First-principles data

melt-quenched amorphous InGaZnO<sub>4</sub> (quench rate 3 K/ps), metal atom (of those within 4 Å) whose 1s level changes most at interstitial H (charge +1) by r2SCAN ΔSCF (remark: not checked against measurements; a learned potential made the glass; without the cell's charged background, about 0.2 eV higher per unit of positive charge; some sites include a lasting rearrangement of the glass) → site-averaged Ga 2p CLS (5 Ga sites, site BE minus mean Ga BE in the defect-free film) -0.15 eV, Ga 2p CLS (min. of 5 Ga sites, site BE minus average Ga BE in the defect-free film) -0.57 eV, highest Ga 2p core-level shift among 5 Ga sites, relative to the mean Ga 2p binding energy of the defect-free film 0.09 eV, site-averaged In 3d CLS (15 In sites, site BE minus mean In BE in the defect-free film) 0.23 eV, In 3d CLS (min. of 15 In sites, site BE minus average In BE in the defect-free film) -0.16 eV, highest In 3d core-level shift among 15 In sites, relative to the mean In 3d binding energy of the defect-free film 0.62 eV